First-principles data

We ran HSE06+SOC on AlAs0.3125Sb0.6875/InAs on InP(001) and found that its conduction-band edge of the second layer above that of the first layer is -1.070 eV, its valence-band edge of the first layer above that of the second layer is 0.065 eV, its theoretical band gap of the first layer is 1.324 eV and its theoretical band gap of the second layer is 0.319 eV.

When F-43m GaSb(110) on Pnma SnS(100) is calculated with r2SCAN+rVV10, the interfacial work of separation is 0.32 J m-2, the shortest interatomic distance across the interface is 3.23 Å and the interface dipole is 0.29 eV.